Calculated properties

At the ωB97X-D3(BJ) level, gaseous LaCl2(SMe)⁺ (doublet, rearranged, cation of: dichloro(methanethiolato)lanthanum) shows a shortest lanthanum–chlorine distance of 2.522 angstrom and a d(La–S) of 2.911 angstrom.
At the PBE0-D3(BJ) level, gaseous LaCl3(SMe2) shows a shortest La-Cl distance, centre to ligand of 2.601 angstrom, a max. La-Cl bond length (central atom to ligand) of 2.612 angstrom, a distance from the central La to the ligand S atom of 2.961 angstrom, an intrinsic atomic orbital charge on the central La of 1.06 e and a q_Bader(La), central atom of 2.06 e.